Formula & Space group & Functional & Shortest Cu–Se distance [Å] & Shortest Y–Se distance [Å] \\
\hline
YCuSe₂ & #1 & r²SCAN & 2.37 & 2.83 \\